orthorhombic LiScSn2 (Cmcm)
functional: r2SCAN
formation enthalpy: -0.25 eV per atom

orthorhombic HfO4W (Cmmm)
functional: r2SCAN
remark: the magnetic order is undecided
net spin moment: 0.33 Bohr magnetons per atom

Y2ZnSi3 (Fddd), (011) surface
functional: r2SCAN
workfunction: 4.14 eV

monoclinic AcBi3S6 (P2_1/m)
functional: HSE06
computed bandgap: 1.87 eV

orthorhombic Cl8InLi5 (Cmmm)
functional: G₀W₀@r2SCAN (with r2SCAN's spin-orbit coupling added)
computed smallest direct gap from G0W0 with spin-orbit coupling: 6.99 eV
computed ΔEg (direct minus fundamental, SOC-corrected G0W0): 0.11 eV

Ba3P4 (Fdd2)
functional: r2SCAN
formation enthalpy: -1.17 eV per atom

monoclinic nickel oxide hydroxide (Cm)
functional: r2SCAN+U+rVV10
largest local moment: 1.00 μ_B
magnetisation μ0M: 0.36 T
magnetic energy difference ΔE = E_other − EFM (lowest-energy other order): 3 meV per magnetic atom

orthorhombic AlCo2Gd2 (Immm)
functional: r2SCAN
density: 7.94 g/cc
formation energy ΔEcp relative to the most competing phases: 32 meV per atom
cohesion energy: 4.45 eV per atom
density of states at the Fermi energy: 0.76 per eV per atom

rhombohedral BaLi4Sb2 (R-3m)
functional: r2SCAN+rVV10
bulk elastic modulus: 31 GPa

Hg2Mo2O7 (P2/c)
functional: r2SCAN+U
formation enthalpy: -1.52 eV per atom

orthorhombic CaGeSr (Pnma)
functional: r2SCAN
bulk elastic modulus: 36 GPa

orthorhombic Al5Hf2Ni3(100) slab (Cmc2_1), no spin
functional: r2SCAN
surface energy σ: 2.12 J/m²

monoclinic CNbTi3 (C2/m)
functional: r2SCAN
elastic shear modulus: 60 GPa
Young's modulus: 160 GPa

orthorhombic arsenic pentaselenide(111) slab (Fdd2)
functional: r2SCAN
remark: perhaps lowered by a distortion
surface energy σ: 0.22 J/m²

AsPO5 (P212121)
functional: diffusion Monte Carlo on cohesion (with LDA's fixed nodes)
atomisation energy per atom calculated with diffusion QMC: 4.69 eV per atom

monoclinic Se6Sn5(10-1) slab (C2/m)
functional: r2SCAN
surface energy σ: 0.19 J/m²